beta-gallium sesquioxide, S_O–Hᵢ complex, 3-coordinate O site, mean O–Ga bond length 1.91 Å, spin-only moments 1 μB (charge +2) and 0 μB (charge +1) / r²SCAN (remark: one charge is never the lowest (negative U); the pair isn't bound at some charges; such barriers missed their lab check, and real ones can be far lower) / classical electron capture barrier at charge +2 from the configuration coordinate diagram 1.10 eV
tetragonal strontium titanium trioxide in I4/mcm, No. 140, Os_Ti center, overall spin moment 1 μB when the defect charge is +3, 2 μB when it is +2 / HSE06 (remark: the carrier changes its orbital on the way; depends on the cell's size; may include a distortion of the host itself; from an extrapolated curve; such barriers missed their lab check, and real ones can be far lower) / classical electron capture barrier at charge +3 from the configuration coordinate diagram 0.61 eV / classical h⁺ capture barrier (CCD curve crossing, q_initial = +2) 0.02 eV
wurtzite AlN in P63mc, C on Al's site, net spin 1 μB at charge -2 and 0 μB at charge -3, in a metastable form at charge -2 / HISS (remark: one charge is never the lowest (negative U); such barriers missed their lab check, and real ones can be far lower) / classical electron capture barrier at charge -2 from the configuration coordinate diagram 0.02 eV / electron capture barrier from Marcus theory (initial charge state -2) 0.03 eV
α-Al2O3 in R-3c, W on Al's site, net spin 0 μB at charge -3 and 1 μB at charge -4 / HISS (remark: one charge is never the lowest (negative U); an unsure charge correction; one vibration describes it poorly; a lower state was found; such barriers missed their lab check, and real ones can be far lower) / classical electron capture barrier at charge -3 from the configuration coordinate diagram 0.95 eV
α-quartz SiO2 in P3221, Ge on Si's site next to interstitial Na, net spin 1 μB at charge 0 and 0 μB at charge -1, in a metastable form at charge 0 / HSE06 (remark: it has rearranged away from the named sites; one charge is never the lowest (negative U); such barriers missed their lab check, and real ones can be far lower) / classical electron capture barrier at charge 0 from the configuration coordinate diagram 1.00 eV / electron capture barrier from Marcus theory (initial charge state 0) 1.09 eV / Marcus activation energy for hole capture by the defect in charge state -1 1.27 eV
3C-carborundum in F4̄3m, No. 216, Ga_Si center, overall spin moment 1 μB when the defect charge is 0, 0 μB when it is -1 / HSE06 (remark: such barriers missed their lab check, and real ones can be far lower) / classical electron capture barrier at charge 0 from the configuration coordinate diagram 1.07 eV
rutile TiO2 in P42/mnm, Ru on Ti's site, net spin 3 μB at charge +1 and 2 μB at charge 0, in a metastable form at charge +1 / HSE06 (remark: depends on the cell's size; from an extrapolated curve; such barriers missed their lab check, and real ones can be far lower) / classical electron capture barrier at charge +1 from the configuration coordinate diagram 0.30 eV
monoclinic hafnium(IV) oxide, W_Hf–V_O complex, at the O site with 3 Hf neighbors (average distance 2.08 Å), spin moment 2 μB in the 0 charge state and 3 μB in the -1 charge state, with the 0 charge state in a metastable structure / r²SCAN (remark: from an extrapolated curve; such barriers missed their lab check, and real ones can be far lower) / classical electron capture barrier at charge 0 from the configuration coordinate diagram 0.01 eV
A-lanthanum sesquioxide, C_La center, overall spin moment 2 μB when the defect charge is +3, 1 μB when it is +2 / HSE06 (remark: the same atoms are lower as another defect; the host also self-traps holes; such barriers missed their lab check, and real ones can be far lower) / classical h⁺ capture barrier (CCD curve crossing, q_initial = +2) 0.09 eV
bixbyite diindium trioxide, C_O–Hᵢ complex, overall spin moment 1 μB when the defect charge is 0, 0 μB when it is -1 / HISS (remark: one charge is never the lowest (negative U); the carrier changes its orbital on the way; the host also self-traps holes; from an extrapolated curve; such barriers missed their lab check, and real ones can be far lower) / classical h⁺ capture barrier (CCD curve crossing, q_initial = -1) 1.59 eV
c-elemental silicon, Au_Si–B_Si complex, overall spin moment 2 μB when the defect charge is 0, 3 μB when it is -1 / HSE06 (remark: the spin is unsure; the pair isn't bound at some charges; from an extrapolated curve; such barriers missed their lab check, and real ones can be far lower) / classical h⁺ capture barrier (CCD curve crossing, q_initial = -1) 0.67 eV
InGaZnO4 in P2/m, N on O's site next to Si on Ga's site, with its cations ordered, on the O site with 2 Ga + 2 Zn neighbours at a mean 2.03 Å, net spin 1 μB at charge +1 and 0 μB at charge 0 / DD-r2SCAN (remark: such barriers missed their lab check, and real ones can be far lower) / classical electron capture barrier at charge +1 from the configuration coordinate diagram 0.07 eV / electron capture barrier from Marcus theory (initial charge state +1) 0.07 eV / classical h⁺ capture barrier (CCD curve crossing, q_initial = 0) 0.31 eV / Marcus activation energy for hole capture by the defect in charge state 0 0.16 eV
wurtzite gallium mononitride in P6₃mc, No. 186, S_N–V_N complex, overall spin moment 0 μB when the defect charge is +2, 1 μB when it is +1 / HSE06 (remark: the pair isn't bound at some charges; from an extrapolated curve; such barriers missed their lab check, and real ones can be far lower) / classical electron capture barrier at charge +2 from the configuration coordinate diagram 0.01 eV
hexagonal germanium(IV) oxide, Al_Ge center, total spin moment of 2 μB in the +1 charge state and 1 μB in the 0 charge state, with a metastable structure in the 0 charge state / HSE06 (remark: the carrier changes its orbital on the way; such barriers missed their lab check, and real ones can be far lower) / classical h⁺ capture barrier (CCD curve crossing, q_initial = 0) 0.03 eV / Marcus activation energy for hole capture by the defect in charge state 0 0.05 eV
3C-gallium monophosphide, Pd_Ga center, overall spin moment 1 μB when the defect charge is -2, 0 μB when it is -3 / DD-r2SCAN (remark: such barriers missed their lab check, and real ones can be far lower) / classical electron capture barrier at charge -2 from the configuration coordinate diagram 0.05 eV / electron capture barrier from Marcus theory (initial charge state -2) 0.04 eV
β-trisilicon tetranitride, Si_N–Hᵢ complex, 3-coordinate N site, mean N–Si bond length 1.74 Å, spin-only moments 0 μB (charge 0) and 1 μB (charge -1) / DD-r2SCAN (remark: one charge is never the lowest (negative U); one vibration describes it poorly; such barriers missed their lab check, and real ones can be far lower) / classical electron capture barrier at charge 0 from the configuration coordinate diagram 0.05 eV / electron capture barrier from Marcus theory (initial charge state 0) 0.00 eV
HfSiO4 in I41/amd, N on O's site, net spin 0 μB at charge +1 and 1 μB at charge 0 / HISS (remark: one charge is never the lowest (negative U); the same atoms are lower as another defect; the spin is unsure; a lower electronic state was found; the carrier changes its orbital on the way; one vibration describes it poorly; such barriers missed their lab check, and real ones can be far lower) / classical h⁺ capture barrier (CCD curve crossing, q_initial = 0) 0.20 eV
wurtzite zinc monoxide, Os_Zn center, total spin moment of 2 μB in the +2 charge state and 3 μB in the +1 charge state, with a metastable structure in the +2 charge state / HSE06 (remark: a lower electronic state was found; the spin is unsure; from an extrapolated curve; such barriers missed their lab check, and real ones can be far lower) / classical electron capture barrier at charge +2 from the configuration coordinate diagram 0.14 eV / electron capture barrier from Marcus theory (initial charge state +2) 0.13 eV / Marcus activation energy for hole capture by the defect in charge state +1 0.14 eV
monoclinic zirconium(IV) oxide, C_O center, 3-coordinate O site, mean O–Zr bond length 2.09 Å, spin-only moments 1 μB (charge +3) and 2 μB (charge +2) / r²SCAN (remark: it has rearranged away from the named sites; one charge is never the lowest (negative U); the spin is unsure; one vibration describes it poorly; from an extrapolated curve; such barriers missed their lab check, and real ones can be far lower) / classical electron capture barrier at charge +3 from the configuration coordinate diagram 0.36 eV / electron capture barrier from Marcus theory (initial charge state +3) 0.04 eV
zinc-blende SiGe in F-43m, P on Ge's site next to a vacancy of Si, an ordered alloy, net spin 2 μB at charge -1 and 1 μB at charge -2 / DD-r2SCAN (remark: the spin is unsure; from an extrapolated curve; such barriers missed their lab check, and real ones can be far lower) / classical electron capture barrier at charge -1 from the configuration coordinate diagram 0.02 eV / classical h⁺ capture barrier (CCD curve crossing, q_initial = -2) 1.32 eV
cubic boron monoarsenide in F4̄3m, No. 216, As_B center, overall spin moment 1 μB when the defect charge is +1, 0 μB when it is 0 / r²SCAN (remark: from an extrapolated curve; such barriers missed their lab check, and real ones can be far lower) / classical electron capture barrier at charge +1 from the configuration coordinate diagram 1.36 eV
h-boron nitride in P6₃/mmc, No. 194, V_B center, total spin moment of 1 μB in the -2 charge state and 0 μB in the -3 charge state, with a metastable structure in the -3 charge state / HISS (remark: an unsure charge correction; such barriers missed their lab check, and real ones can be far lower) / classical electron capture barrier at charge -2 from the configuration coordinate diagram 0.07 eV / electron capture barrier from Marcus theory (initial charge state -2) 0.04 eV
HfZrO4 in Pc, Zn on Hf's site, net spin 0 μB at charge 0 and 1 μB at charge -1 / r²SCAN (remark: one charge is never the lowest (negative U); one vibration describes it poorly; the host also self-traps holes; from an extrapolated curve; such barriers missed their lab check, and real ones can be far lower) / classical h⁺ capture barrier (CCD curve crossing, q_initial = -1) 0.44 eV
cubic yttrium sesquioxide, vanadium-on-yttrium substitution, 6-coordinate Y site, mean Y–O bond length 2.28 Å, spin-only moments 1 μB (charge +3) and 0 μB (charge +2) / HSE06 (remark: the host also self-traps holes; such barriers missed their lab check, and real ones can be far lower) / classical h⁺ capture barrier (CCD curve crossing, q_initial = +2) 0.19 eV
wurtzite BeO in P63mc, vacancy of O, net spin 1 μB at charge -3 and 0 μB at charge -4, in a metastable form at charge -3 / DD-r2SCAN (remark: one charge is never the lowest (negative U); the same atoms are lower as another defect; an unsure charge correction; the carrier changes its orbital on the way; one vibration describes it poorly; such barriers missed their lab check, and real ones can be far lower) / classical electron capture barrier at charge -3 from the configuration coordinate diagram 0.02 eV / electron capture barrier from Marcus theory (initial charge state -3) 0.00 eV
cubic zinc telluride, Fe_Zn center, overall spin moment 4 μB when the defect charge is 0, 3 μB when it is -1 / HISS (remark: such barriers missed their lab check, and real ones can be far lower) / classical electron capture barrier at charge 0 from the configuration coordinate diagram 0.36 eV / electron capture barrier from Marcus theory (initial charge state 0) 0.35 eV
zircon (ZrSiO₄), N_O center, overall spin moment 0 μB when the defect charge is +1, 1 μB when it is 0 / HSE06 (remark: one charge is never the lowest (negative U); the same atoms are lower as another defect; a lower electronic state was found; the carrier changes its orbital on the way; one vibration describes it poorly; such barriers missed their lab check, and real ones can be far lower) / classical h⁺ capture barrier (CCD curve crossing, q_initial = 0) 0.28 eV